DFT results

- Q³ α-cristobalite SiO2(101) surface (4.9 SiOH nm⁻²), band of the Si-O stretch of OH bonded to Si (mixed with the motion of the slab's own bonds; the higher in wavenumber of 2 such; 2 modes per cell) at the reacting site after the step O-H* + HfCl4 → O-HfCl3* + HCl, 1.6 nm² per periodic cell: DFT-PBEsol (remark: such values missed their lab check in r2SCAN+rVV10; the product may have lower forms) harmonic wavenumber (intensity-weighted mean) 970 cm-1